cubic GaSb(100) covered by tetragonal CuAlTe₂(001), fit 2 was studied in r²SCAN+rVV10 with dielectric-dependent hybrid r²SCAN band edges (remark: not checked against measurements), where its valence offset (film less substrate) equals -0.35 eV and its conduction offset (film less substrate) equals 1.32 eV.
Within r²SCAN+rVV10, F-43m CdS(110) on P-4m2 AlInAs2(100) [zincblende (110)] (remark: not checked against measurements) is found to have a valence offset (film less substrate) of -1.21 eV and a conduction offset (film less substrate) of -0.83 eV.
Within r²SCAN+rVV10 with HSE06 band edges, the monoclinic CuAl(112̄)/cubic BaF₂(110) interface (remark: this method failed a lab check: a barrier's change between two metals on one substrate) is found to have an electron barrier of 2.60 eV and a hole barrier of 6.24 eV.
Within r²SCAN+rVV10, Pm-3m VRh3(100) on Fm-3m TiN(100) is found to have a work of separation of 3.04 J/m², a shortest distance across of 2.04 Å and a contact potential of 2.20 eV.
Within DFT (r2SCAN), GaN(0001) contacted by TaRh₃ is found to have an interface energy of 1.83 J/m².
cubic Ni(100) deposited on cubic Ge(100) was studied in r²SCAN+rVV10 (remark: this method failed a lab check: work of separation), where its work of separation equals 2.94 J/m².
Within r²SCAN+rVV10, tetragonal NdOCl(001) deposited on rhombohedral RbYS₂(0001) is found to have a work of separation of 0.15 J/m², a shortest distance across of 3.51 Å and an interface dipole of 0.48 eV.
Within r²SCAN+rVV10, Pmc21 ScAlN2(010) [wurtzite (10-10)] on Pna21 MgGeN2(100) is found to have a work of separation of 3.86 J/m², a shortest distance across of 1.92 Å and an interface dipole of -1.96 eV.
Within r²SCAN+rVV10, cubic YbIn(100) deposited on cubic ThN(100) is found to have a work of separation of 2.16 J/m², a shortest distance across of 2.37 Å and a contact potential of 0.51 eV.
Within r²SCAN with HSE06 band edges, crystalline Ta on amorphous Al2O3 with 2 O/nm² between them (remark: a learned potential made the glass; doubtful) is found to have a hole barrier of 4.174 eV.
Within r²SCAN+rVV10 with HSE06 band edges, orthorhombic MgTi₂O₅(110) covered by HfO₂(100) [Pca2₁] is found to have a valence offset (film less substrate) of 0.02 eV and a conduction offset (film less substrate) of 1.61 eV.
Within r²SCAN+rVV10, R-3m KNdTe2(10-14) on 4H SiC(10-10) is found to have a work of separation of 1.17 J/m², a shortest distance across of 2.57 Å and an interface dipole of -0.47 eV.
Within r²SCAN+rVV10 with HSE06 band edges, the orthorhombic PtGe₂(010)/orthorhombic CsPbBr₃(010) interface (remark: this method failed a lab check: a barrier's change between two metals on one substrate) is found to have a hole barrier of 0.86 eV.
Within r²SCAN+rVV10 with HSE06 band edges, R3m InSe(0001) on P-3c1 Mg4Nb2O9(0001) is found to have a valence offset (film less substrate) of 1.13 eV and a conduction offset (film less substrate) of -2.99 eV.
the tetragonal ZrSiS(001)/tetragonal LaOCl(001) interface was studied in r²SCAN+rVV10 with HSE06 band edges (remark: this method failed a lab check: a barrier's change between two metals on one substrate), where its electron barrier equals 2.49 eV and its hole barrier equals 3.11 eV.
Pca21 HfO2(100) on Fm-3m TaC(100) was studied in r²SCAN+rVV10 (remark: this method missed its lab check), where its static permittivity of the film's bulk crystal along the normal equals 18.5 and its electronic permittivity of the film's bulk crystal along the normal equals 4.67.